First-principles data

r²SCAN+rVV10 run on barium sulfide BaS₃ in P4̄2₁m, #113 finished: electron effective mass = 0.78 electron masses